Calculated properties

When interstitial O in monoclinic HfO2 (P21/c) (charge -1, spin 1/2, about C1 symmetry) is calculated with PBEsol on HSE06 geometries (remark: this charge is never the stable one), the net spin on all the Hf atoms is -0.02 electrons and the net spin on all the O atoms is 1.02 electrons.